Computed values

Q: What does PET-OMat-S (machine-learned potential) give for CdSb (space group F-43m, #216)?
A: The total energy with respect to the Pbca structure is 206.6 meV per atom.

Q: What does GGA-PBEsol give for Co2NiAg (space group Pmm2)?
A: The net spin moment is 0.98 μ_B/atom.

Q: What does GGA-PBE give for beta-Ge3N4 (space group P6_3/m, #176)?
A: The E_f is 0.01 eV per atom.
Measurements on Ge3N4 (phase not stated) find a formation enthalpy of -15.7 kcal/mol (298 K).

Q: What does GGA-PBEsol give for CoGe (space group P6_3/mmc, #194)?
A: The atomic volume is 13.3 Å3/atom.

Q: What does GFN1-xTB (tight binding) give for ordered Ge0.25Si0.75 (space group Imm2, #44) ((010) biaxial strain, ε = +1%)?
A: The atomic volume is 22.9 Å3/atom.

Task: estimate the GW (G₀W₀@PBE) result for Al3PAs2 (space group P3m1, #156).
Answer: theoretical energy band gap 1.97 eV

Task: estimate the HSE06 hybrid DFT result for ScGe2SbTe5 (space group P3m1).
Answer: theoretical lowest direct band-gap energy E_dir 0.626 eV

Q: What does GGA-PBE give for Sn3TiS8 (space group R-3m, #166) (at the lattice parameters of HfSn3S8)?
A: The mean NN distance is 2.539 Å and the ⟨dNN⟩ (Ti site, 6-fold coordination) is 2.498 Å.